{"formula": "B2 IrAl", "case": "Ga substituting for Ir, 1 in 16", "xc": "DFT-r2SCAN", "substitution energy [eV]": 2.8}
{"formula": "TiAl3-type Pd₃In", "sg": "I4/mmm, tetragonal", "case": "Cd substituting for In, 1 in 8", "xc": "DFT-PBEsol", "substitution energy [eV]": 0.8}
{"formula": "marcasite-type ruthenium dinitride", "case": "Mo substituting for Ru, 1 in 8", "xc": "DFT-PBEsol", "substitution energy [eV]": -0.7}
{"formula": "CrNbCN", "sg": "P4/mmm", "case": "H substituting for N, 1 in 8", "xc": "DFT-r2SCAN", "substitution energy [eV]": 1.5}
{"formula": "Ta3Sn", "sg": "Pm-3n", "case": "Ni substituting for Ta, 1 in 24", "xc": "DFT-HSE06", "substitution energy [eV]": 0.4}
{"formula": "cubic Hf₃Zn₃N", "sg": "Fd3̄m, cubic", "case": "Pt substituting for Zn (6-fold site), 1 in 12", "xc": "DFT-HSE06", "substitution energy [eV]": -1.9}
{"formula": "orthorhombic HfZrCu₆", "sg": "Pmm2, orthorhombic", "case": "Au substituting for Cu (site 3 of 4), 1 in 24", "xc": "DFT-HSE06", "substitution energy [eV]": -0.7}
{"formula": "tetragonal Ta₂Cr", "sg": "I4/mmm, tetragonal", "case": "Ti substituting for Cr, 1 in 9", "xc": "SevenNet-0 (machine-learned potential)", "substitution energy [eV]": 0.4}
{"formula": "tetragonal Hf₂PdNi₃Al₂", "sg": "P4̄m2, tetragonal", "case": "Mn substituting for Ni (site 2 of 3), 1 in 12", "xc": "PET-OMat-S (machine-learned potential)", "substitution energy [eV]": 0.8}
{"formula": "YB6", "sg": "Pm-3m", "case": "Cd substituting for Y, 1 in 8", "xc": "DFT-HSE06", "substitution energy [eV]": 4.8}
{"formula": "monoclinic Si₈CGe₇", "sg": "Pm, monoclinic", "case": "Sn substituting for Si (site 3 of 8), 1 in 16", "xc": "DFT-r2SCAN", "substitution energy [eV]": 0.9}
{"formula": "tetragonal AuCu₂Zn", "sg": "P4/mmm, tetragonal", "case": "Ga substituting for Zn, 1 in 8", "xc": "DFT-r2SCAN", "substitution energy [eV]": 0.1}
{"formula": "cubic barium disilicide", "sg": "P4₃32, cubic", "case": "Re substituting for Si, 1 in 16", "xc": "SevenNet-0+D3(BJ) (machine-learned potential)", "substitution energy [eV]": 1.4}
{"formula": "orthorhombic BaSrTa₂O₇", "sg": "Immm, orthorhombic", "case": "N substituting for O (site 4 of 5), 1 in 28", "xc": "DFT-PBEsol", "substitution energy [eV]": 5.0}
{"formula": "γ2-Mn₅Al₈", "sg": "R3m, rhombohedral", "case": "Sb substituting for Al (next to 7 Al and 5 Mn), 1 in 16", "xc": "MACE-MPA-0 (machine-learned potential)", "substitution energy [eV]": 1.0}
{"formula": "trigonal Mn₆CN₂", "sg": "P3̄1m, trigonal", "case": "S substituting for N, 1 in 6", "xc": "DFT-PBEsol", "substitution energy [eV]": 1.8}
{"formula": "hexagonal Hf₆NiSi₂", "sg": "P6̄2m, hexagonal", "case": "Ge substituting for Si, 1 in 6", "xc": "SG4", "remark": "doubtful: it includes the strain energy of another functional's geometry", "substitution energy [eV]": 0.1}
{"formula": "orthorhombic Ga₇AlSb₈", "sg": "Amm2, orthorhombic", "case": "Zn substituting for Ga (site 3 of 4), 1 in 14", "xc": "DFT-PBEsol", "remark": "doubtful", "substitution energy [eV]": 0.3}
{"formula": "tetragonal Mg₂WRh₃", "sg": "P4/mmm, tetragonal", "case": "Ru substituting for Rh (next to 8 Mg and 4 Rh), 1 in 12", "xc": "r2SCAN+SOC", "substitution energy [eV]": 1.5}
{"formula": "monoclinic copper germanium telluride", "sg": "Cm, monoclinic", "case": "Pd substituting for Cu, 1 in 10", "xc": "DFT-PBEsol", "substitution energy [eV]": -0.1}
{"formula": "HfNbWC3", "sg": "P3m1", "case": "Sc substituting for Hf, 1 in 4", "xc": "DFT-HSE06", "remark": "doubtful: it includes the strain energy of another functional's geometry", "substitution energy [eV]": -0.4}
{"formula": "trigonal GaAlAsSb", "sg": "P3m1, trigonal", "case": "Se substituting for Sb (next to 4 Ga), 1 in 9", "xc": "MACE-MPA-0 (machine-learned potential)", "substitution energy [eV]": -0.5}
{"formula": "CoGa4Al", "sg": "I4/mcm", "case": "Zn substituting for Al, 1 in 4", "xc": "DFT-r2SCAN", "substitution energy [eV]": 0.5}
{"formula": "MgAgAs-type TiPtGe", "case": "Ru substituting for Ti, 1 in 8", "xc": "SevenNet-0 (machine-learned potential)", "substitution energy [eV]": 3.1}
{"formula": "hexagonal Mg₂RuIn", "sg": "P6₃/mmc, hexagonal", "case": "Sn substituting for In, 1 in 8", "xc": "PET-MAD-S 1.6 (machine-learned potential)", "substitution energy [eV]": -0.3}
{"formula": "NbS", "sg": "P-3m1", "case": "Pd substituting for Nb, 1 in 18", "xc": "rev-vdW-DF2", "remark": "doubtful: it includes the strain energy of another functional's geometry", "substitution energy [eV]": 1.2}
{"formula": "rhombohedral Pb₂Cd₂S₃Se", "sg": "R3̄m, rhombohedral", "case": "Sb substituting for Se, 1 in 4", "xc": "DFT-PBEsol", "substitution energy [eV]": 2.1}
{"formula": "6R-tantalum diselenide", "case": "Br substituting for Se (site 1 of 4), 1 in 16", "xc": "HSE06+D3(BJ)", "remark": "doubtful: the cells may differ in a second way, such as a distortion that only some of them made, so their differences needn't come from the stated change", "substitution energy [eV]": 0.0}
{"formula": "SnSb2Te4", "sg": "R-3m", "case": "Re substituting for Sb, 1 in 8", "xc": "DFT (LDA)", "remark": "doubtful: it includes the strain energy of another functional's geometry", "substitution energy [eV]": 1.8}
{"formula": "hexagonal Pt₃In₂", "sg": "P6₃/mmc, hexagonal", "case": "Pb substituting for In (site 2 of 3), 1 in 16", "xc": "DFT (LDA)", "remark": "doubtful: it includes the strain energy of another functional's geometry", "substitution energy [eV]": 1.0}
{"formula": "trirutile Ta₂VO₆", "case": "Bi substituting for Ta, 1 in 8", "xc": "DFT-PBEsol", "remark": "not the ground state", "substitution energy [eV]": 4.4}
{"formula": "Ca2Ni4InSb3", "sg": "C222", "case": "Sr substituting for Ca, 1 in 6", "xc": "DFT-r2SCAN", "substitution energy [eV]": -0.1}